Computed values

## Ca2PdAl12 in P4/nbm
DFT (r2SCAN) results
E_form: -0.26 eV per atom

## lanthanum yttrium germanide (LaYGe3) in Cmcm
DFT (r2SCAN) results
EFG V_zz (La): -5.72 ×10²¹ V/m²
La-site field-gradient asymmetry parameter: 0.71
abs(C_Q) for La: 28.5 MHz
position of the highest-frequency peak in the lanthanum NQR spectrum: 5.78 MHz
EFG V_zz (Y): 0.84 ×10²¹ V/m²
Y-site field-gradient asymmetry parameter: 0.57

## Mn3Si3O10 in C2/c
r2SCAN+U results
shortest Si–O bond length: 1.61 Å
shortest Mn–O bond length: 1.83 Å

## Cs2CuAuH6 in I4/mmm
r2SCAN shifted to the HSE06 gap results
photon energy hν at the 1 per micron onset of direct absorption: 3.19 eV
theoretical onset–gap separation (E_onset − E_gap): 0.17 eV
photon energy hν at the 10 per micron onset of direct absorption: 3.21 eV
optical absorption coefficient for vertical transitions at a wavelength of 589 nm: 0.00 per μm
ideal PCE at 0.5 μm absorber thickness (direct transitions only): 2.7 %

## KCuPO4·H2O in P21/c
r2SCAN shifted to the HSE06 gap results
refractive index n for 589 nm light polarised at 30° to the c axis: 1.59
n(589 nm) at 27° from the a axis: 1.67
refractive index for 589 nm light polarised parallel to the b-axis: 1.68

## ordered AlSeBr0.5Cl0.5 in Cm
hybrid DFT (HSE06) results
theoretical direct band gap: 4.14 eV
theoretical band gap in the presence of spin-orbit coupling: 4.01 eV
theoretical smallest direct gap including spin–orbit coupling (SOC): 4.02 eV

## Cu3O3F in P-1
DFT (r2SCAN) results
magnetization M: 0.00 μ_B/atom

## CoPd3Cu2 in P4/mmm
DFT (r2SCAN) results
volume: 13.3 Å³ per atom

## CaNi2Zn4 in I4/mmm
DFT (r2SCAN) results
D(E_F): 0.54 per eV per atom

## Mo2Ir5Pd in Amm2
DFT (r2SCAN) results
mean Bader charge on molybdenum atoms: 1.18 e
mean Bader charge on iridium atoms: -0.43 e
mean Bader charge on palladium atoms: -0.21 e

## lithium actinium palladium germanide (LiAcPd2Ge) in I-4m2
DFT (r2SCAN) results
DOS(E_F) (with SOC): 0.55 per eV per atom

## MnRu6Si5 in Cmmm
DFT (r2SCAN) results
density: 8.89 g/cc

## K3TiO3(NH2) in P-1
DFT (r2SCAN) results
abs(C_Q) for N: 2.95 MHz
position of the highest-frequency peak in the nitrogen NQR spectrum: 2.88 MHz

## NaIn2TiBr6 in P-1
r2SCAN+U+rVV10 results
electron band mass: 5.30 m_e

## Fe4RhIr in C2/m
DFT (r2SCAN) results
⟨V_Bader⟩(Fe): 10.8 Å3
⟨V_Bader⟩(Rh): 16.0 Å3
⟨V_Bader⟩(Ir): 18.1 Å3

## strontium manganese gold antimonide (Sr2MnAu3Sb4) in P-4m2
r2SCAN+rVV10 results
shortest Au–Sb bond length: 2.65 Å
shortest Mn–Sb bond length: 2.79 Å
shortest Sr–Au bond length: 3.55 Å

## GdNHBr in P63mc
r2SCAN+rVV10 results
number of electrons in occupied 5d states per Gd atom: 1.4
mean energy of the filled gadolinium 5d states measured from the valence band edge: -1.93 eV
number of electrons in occupied 4f states per Gd atom: 7.1
mean energy of the filled gadolinium 4f states measured from the valence band edge: -3.11 eV
number of electrons in occupied 2p states per N atom: 4.2
mean energy of the filled nitrogen 2p states measured from the valence band edge: -1.51 eV

## Sc-Co-Al compound ScCo2Al in Pmma
DFT (r2SCAN) results
interband ε_2 at 0.5 eV: 76
interband ε_2 at 0.75 eV: 59
interband ε_2 at 1 eV: 41
interband ε_2 at 1.25 eV: 29
interband ε_2 at 1.5 eV: 26
interband ε_2 at 2 eV: 23

## Ca-Pd compound Ca7Pd3 in P63mc
DFT (r2SCAN) results
N_3d(E_F) of Ca in states/(eV·Ca atom): 0.48
N_4d(E_F) of Pd in states/(eV·Pd atom): 0.071

## Sr5Si2As6 in Pbam
hybrid DFT (HSE06) results
theoretical band gap: 0.57 eV

## La2OI3 in C2/m
r2SCAN+rVV10 results
volume: 33.7 Å³ per atom

## potassium technetium chloride (KTc2Cl11) in P-1
r2SCAN+rVV10 results
number of electrons in occupied 3p states per K atom: 6.0
occupied K 3p band center relative to the Fermi level: -12.03 eV
number of electrons in occupied 4d states per Tc atom: 5.1
occupied Tc 4d band center relative to the Fermi level: -3.57 eV
number of electrons in occupied 3p states per Cl atom: 5.3
occupied Cl 3p band center relative to the Fermi level: -2.46 eV

## ScIrGe2 in Immm
DFT (r2SCAN) results
number of electrons in occupied 4p states per Ge atom: 2.9
occupied Ge 4p band center relative to the Fermi level: -3.81 eV

## nickel monosilicide in Pmmn
DFT (r2SCAN) results
number of electrons in occupied 3d states per Ni atom: 8.9
occupied Ni 3d band center relative to the Fermi level: -3.08 eV
number of electrons in occupied 3p states per Si atom: 2.9
occupied Si 3p band center relative to the Fermi level: -5.49 eV